formula & space group & theory & largest local spin magnetic moment μ_spin [μB] \\
\hline
TiVO4 & Pmn21 & HSE06+D3(BJ)-ATM & 0.818 \\